Calculated properties

triclinic W$_{8}$NbMo (P-1) (-3% (001) biaxial strain) was studied in AM05, where its mean density of states in a window of roughly ±0.2 eV centred on E$_{F}$ equals 0.450 states/eV per atom.